{"compound": "Zn₂PAt", "space_group": "No. 122", "method": "PBEsol", "volume [Å³/atom]": 26.0}